{"compound": "reaction Ir(EtCp)(chd)* → Ir(cyclo[C(CHCH3)CHCHCHCH])(chd)* + H* on Ir(111) precovered with 1.2 (EtCp) per nm²", "system": "1.61 nm² cell, chd: 1,3-cyclohexadiene", "method": "harmonic transition-state theory on rev-vdW-DF2", "remark": "this method missed its lab check on clean surfaces' barriers; may be too fast, as any rise to the separated fragments isn't counted", "decadic logarithm of the forward rate coefficient in s⁻¹ at 200 °C": 5.8, "decadic logarithm of the forward rate coefficient in s⁻¹ at 300 °C": 7.1, "decadic logarithm of the forward rate coefficient in s⁻¹ at 400 °C": 8.0}
{"compound": "reaction Mo(CH2CHCH2)(Cp)* → Mo(Cp)* + CH2CHCH2* on Mo(111)", "method": "harmonic transition-state theory on rev-vdW-DF2", "remark": "this method missed its lab check on barriers; the barrier may be too low, as DFT didn't follow the whole path", "decadic logarithm of the forward rate coefficient in s⁻¹ at 200 °C": 10.5, "decadic logarithm of the forward rate coefficient in s⁻¹ at 300 °C": 11.0, "decadic logarithm of the forward rate coefficient in s⁻¹ at 400 °C": 11.3, "log10 of the reverse rate coefficient in s⁻¹ per surface site at 300 °C, for unit coverages of the reacting species": 5.6}
{"compound": "reaction Al(hfac)(CH3)* → Al(CH3)* + hfac* on Rh(111)", "system": "hfac: hexafluoroacetylacetonate", "method": "harmonic transition-state theory on RPBE//rev-vdW-DF2", "decadic logarithm of the forward rate coefficient in s⁻¹ at 200 °C": 1.3, "decadic logarithm of the forward rate coefficient in s⁻¹ at 300 °C": 3.5, "decadic logarithm of the forward rate coefficient in s⁻¹ at 400 °C": 5.0, "log10 of the reverse rate coefficient in s⁻¹ per surface site at 300 °C, for unit coverages of the reacting species": 11.0}
{"compound": "reaction Ru(C6H6)(chd)* + O* → Ru(cyclo[CH2CHCHCHCHCH])(C6H6)* + OH* on Ru(10-15)", "system": "chd: 1,3-cyclohexadiene", "method": "harmonic transition-state theory on r2SCAN+rVV10//rev-vdW-DF2", "remark": "the same calculation in rev-vdW-DF2 missed its lab check on barriers", "log10 of the site-normalized forward rate constant in s⁻¹ at unit coverages, 200 °C": -10.6, "log10 of the site-normalized forward rate constant in s⁻¹ at unit coverages, 300 °C": -6.5, "log10 of the site-normalized forward rate constant in s⁻¹ at unit coverages, 400 °C": -3.5, "log10 of the reverse rate coefficient in s⁻¹ per surface site at 300 °C, for unit coverages of the reacting species": -21.2}